DFT results

compound & space group & system & functional & remark & result \\
\hline
gas-phase reaction Pt(CH₃O)₂F₄ + CH₃OH → Pt(CH₃O)₃F₃ + HF & - & - & PW6B95-D3(BJ)//ωB97X-D3(BJ) & the same calculation in ωB97M-V missed its lab check on transition metals' reaction enthalpies; strong spin-orbit coupling is left out & ΔH_rxn at 298 K -33.6 kJ mol⁻¹ \\
Ru-site Hf in amorphous Ru₅₀Ti₅₀ & - & averaged over sites & RPBE on r2SCAN geometries & not checked against measurements; a learned potential made the glass; some hops end in hardly any well; only 2 sites gave a value; sites were chosen for an easy hop of the host's atom & vacancy exchange barrier with a neighboring Ru vacancy 0.32 eV \\
V₂N & P-31m & migration of the B interstitial & RPBE on rescaled r2SCAN geometries & not checked against measurements; the lowest interstitial has a host atom off its site, which may take a high barrier to reach; in the undisturbed crystal it would dissolve less, bind to vacancies more strongly and perhaps move faster & classical (001) in-plane migration barrier (no ZPE) 2.32 eV; diffusion barrier in the (001) plane with r2SCAN zero-point correction 2.28 eV \\
Ni₂Al₃ & P-3m1 & D5₁₃ structure, uniaxial tension along [0001], all other stress components relaxed & r²SCAN & - & transverse strain ε_[2-1-10] under an applied tensile strain of 1% -0.2 %; transverse strain ε_[2-1-10] under an applied tensile strain of 2.5% -0.5 %; transverse strain ε_[2-1-10] under an applied tensile strain of 5% -1.0 %; transverse strain ε_[2-1-10] under an applied tensile strain of 7.5% -1.4 %; transverse strain ε_[2-1-10] under an applied tensile strain of 10% -1.9 %; transverse strain ε_[2-1-10] under an applied tensile strain of 12.5% -2.4 % \\
initially bare monoclinic HfO2(-111), then modified (O replaced by S: 5.3 per nm²) & - & recoil ejection of HfS from the surface, kick along the outward normal to the group HfS as a whole with ligands that it shared with its neighbours, which has 3 Hf-O, 2 Hf-S and 1 S-Hf bonds to the surface and whose Hf lies 1.44 Å below the highest atom, 1.31 nm² cell at 0 K, one trajectory after a recoil of 19.02 eV, the departing fragment being the kicked atoms with any ligands that hung on them, less any that have broken away & r2SCAN molecular dynamics & may be off, as the trajectory didn't conserve energy well & peak restoring force F_max on the ejecting fragment 5.29 eV/Å; rise of the departing fragment at the peak restoring force 0.66 angstrom \\
clean (100) face of silicon with p(2×2)-ordered buckled dimers & - & band of the symmetric N-C stretch of CH3 bonded to N (the lower in wavenumber of 2 such; one mode per cell) at the reacting site after the step HfCp(NMe2)3 → Hf(C5H5)(NMe2)2* + NMe2*, slab model with a cell area of 1.2 nm² & GGA-PBEsol & not checked against measurements; the product may have lower forms; rough, from few k-points & IR intensity per cell summed over both in-plane directions 88 km/mol \\
a-InGaZnO (In:Ga:Zn = 2:3:1) & - & O atom (bonded to 1 In, 1 Ga and 1 Zn; 2.72 Å from the defect) at interstitial H (charge -1; as a hydroxyl; nearest metals Ga at 2.5 Å, In at 2.7 Å, Ga at 2.9 Å, In at 2.9 Å and Ga at 3.1 Å) & LAK on r2SCAN geometries & such values missed their lab check; a learned potential made the glass; metals trap two of the electrons, and in HSE06 such forms are almost never as stable as charge +1 & C_Q(¹⁷O) 3.92 MHz \\
SiH₂I₂(ads) → SiH₂I(ads) + I(ads) on iPr-dad-precovered (0.6 nm⁻²) Co/Si-terminated CoSi(100) & - & 1.56 nm² cell, iPr-dad: 1,4-diisopropyl-1,4-diazabutadiene & optB88-vdW//rev-vdW-DF2 & the same calculation in rev-vdW-DF2 missed its lab check on clean surfaces' barriers; the clean surface's value is doubtful; the clean surface's cell may differ in width & transition-state destabilisation relative to the clean surface, both energies referenced to the gas (positive = less stable) -0.11 eV \\
the reaction CuH* + H* → Cu* + H2* on Al/Cu-terminated θ-CuAl2(101) & - & - & harmonic transition-state theory on r2SCAN+rVV10//rev-vdW-DF2 & the same calculation in rev-vdW-DF2 missed its lab check on barriers; the saddle is only one stage's, and another may be higher; DFT didn't follow the whole path & log10 k_fwd (s⁻¹ per site, unit coverages) at 200 °C 2.2; log10 k_fwd (s⁻¹ per site, unit coverages) at 300 °C 4.2; log10 k_fwd (s⁻¹ per site, unit coverages) at 400 °C 5.6; log10 k_b (s⁻¹ per site, unit coverages) at 300 °C 5.8 \\
an α-In2Se3-type monolayer of Al2Se2Te (Se-Al-Se-Al-Te from the bottom) & - & relaxed from a polar start, fourfold metal below and sixfold above & LDA & not checked against measurements & cell parameter a 3.834 angstrom; vertical distance between the topmost and bottommost atoms 6.33 angstrom; height of the middle anion above the metals' mean 0.403 angstrom; vertical electric polarisation P_2D (upwards taken as positive) -12.89 pC/m; change in electrostatic potential from the vacuum below to the vacuum above -1.455 V \\
0.5 ML O(3-fold hollow)/W(110)-(2×1) & - & surface W atom (bonded to 2 O and 10 W, and to C of the adsorbate; 1.2 Å below the adsorbate-free surface's top heavy atom) beside reacted Mo(CO)6 (split into C5MoO5 (on O) and CO (on W)), θ = 0.88 nm⁻² & r2SCAN on r2SCAN+rVV10 geometries & other products may be lower & ground-state QTAIM charge of W 0.69 e; Q_Bader of W (final state, incl. core-hole charge) 0.14 e \\
h-BN & P63/mmc & B on N's site next to C on N's site, at the measured lattice, charge -1, atom: C with 3 B at 1.49 to 1.51 Å, part of the defect & r2SCAN ΔSCF & such values missed their lab check & C 1s core-level shift with respect to C_N in the -1 charge state 0.78 eV; initial-state C 1s binding-energy shift with respect to the C_N defect with charge -1 1.38 eV; final-state component of the C 1s CLS (vs. C_N with q = -1) -0.60 eV \\
decomposition of HCOOH* to HCOO* + H* over Ir(211) in the presence of coadsorbed cyclopentadienyl (Cp) at 1.6 nm⁻² & - & periodic surface cell of 1.82 square nanometres & r2SCAN+rVV10//rev-vdW-DF2 & not checked against measurements & energy of reaction with all species adsorbed separately -1.38 eV \\
aqueous conversion of [Bi(C2H7O7P2)(H2O)7]²⁺ (dodecahedral, singlet, ligand bound by 1 phosphoryl O, protonated at alcohol O and phosphoryl O ×3) to [Bi(C2H7O7P2)(H2O)6]²⁺ (square antiprismatic, singlet, ligand bound by 2 phosphoryl O, protonated at alcohol O and phosphoryl O ×3) & - & balanced by liquid water; ligand, in any protonation state: 1-hydroxyethane-1,1-diphosphonate & ωB97M-V/SMD//B3LYP-D4 with no outer waters & not checked against measurements & standard ΔG at 25 °C -11.5 kJ mol⁻¹ \\
corundum (Al₂O₃) & - & La–vacancy complex (La_Al–V_O), charge +1, spin 1/2, about C1 symmetry, nucleus: O with 4 Al at 1.81 to 1.98 Å, 1.81 Å from the atom with the most spin & r2SCAN on HSE06 geometries & in a test radical the isotropic part was over 25% off the all-electron value & isotropic hyperfine interaction with the oxygen-17 nucleus -20.2 MHz; axial component of the ¹⁷O hyperfine tensor, (A∥ − A_iso)/2 -3.73 MHz \\
H adatom on Al/Co-terminated CoAl(110) pre-dosed with Al at 14.3 nm⁻² & - & periodic surface cell of 0.91 square nanometres & RPBE//rev-vdW-DF2 & the same calculation in rev-vdW-DF2 missed its lab check on clean surfaces & formation energy referenced to gas-phase H₂ -0.50 eV; change in E_ads with respect to the pristine surface (positive = less strongly bound) 0.10 eV \\
quartz (SiO₂) & P3₂21 & C–Li complex (C_O–Liᵢ), M_tot = 0 μ_B at q = +3, M_tot = 1 μ_B at q = +2 & r²SCAN & the same atoms are lower as another defect; one charge is never the lowest (negative U); the pair isn't bound at some charges; an unsure charge correction; this method missed its lab check & (+3/+2) CTL above the VBM 0.58 eV; (+3/+2) CTL below the CBM 6.03 eV \\
zinc blende CdS & F-43m & Br dopant on a S site, using elemental reference phases for the atomic chemical potentials & rev-vdW-DF2 with HSE06 band edges & not checked against measurements & formation energy (E_F = E_g/2) -0.32 eV; equilibrium charge state for a mid-gap Fermi level 1 e \\
GaAl3P4 & P-43m & interstitial Co, an ordered alloy & DD-RSH-CAM & a lower state may be missing; less sure for a partly filled d or f shell; this method missed its lab check & (+2/+1) CTL above the VBM 0.79 eV; (+2/+1) CTL below the CBM 1.67 eV \\
zinc blende ZnS & - & Ca dopant on a Zn site, at the chemical-potential limit giving the lowest formation energy, Δμ(Ca) = -2.93 eV, Δμ(Zn) = 0 eV (elemental references) & r2SCAN with HSE06 band edges & not checked against measurements & charge-state +2 formation energy (E_F at the VB maximum) 1.95 eV; charge-state 0 formation energy (E_F at the VB maximum) 1.36 eV; formation energy (E_F = E_g/2) 1.36 eV \\
TiN & Fm-3m & brittle cleavage along a (100) sheet of Si solutes occupying N lattice sites, areal density of Si 2.79 per nm² (1 every 4 planar primitive cells), neutral cell, cleaved between layers 2.12 Å apart with Ti and N outermost on each face, Si on the surface after separation and relaxation & r²SCAN & - & q_Bader(Si) -1.28 e; shortest Si-Ti interatomic distance 2.509 angstrom; height of silicon relative to the outermost substrate atom 1.06 angstrom \\
bixbyite In2O3 & Ia-3 & N on O's site next to Ti on In's site, charge 0, C1 symmetry, local vibrational mode: the 2nd highest of 3, mostly of atoms other than the defect's N, in a phonon gap & PBEsol at r2SCAN's lattice & its lab check passed, but had no case like this; the structure may be metastable in r2SCAN & harmonic frequency 268 cm⁻¹ \\
dangling bond of O3≡Si• type near the Si(110)/SiO₂ interface & - & 4.3 Å into the amorphous SiO2 from interface 2, total charge 0, reaction: Si-H + H2O → Si-OH + H2 & r2SCAN+rVV10 & one path at one site in one model; may include a change elsewhere in the stack; not checked against measurements & energy of the activated complex (ref. charge-neutral passivated site alone and free H₂O) 1.01 eV; E_FS relative to isolated neutral passivated site + H₂O(g) -1.11 eV \\
ZrC & Fm-3m & Ag diffusion via vacancies, on the C sublattice, in a pair with one C vacancy & r²SCAN & this method missed its lab check & diffusion activation energy at constant vacancy concentration 3.29 eV \\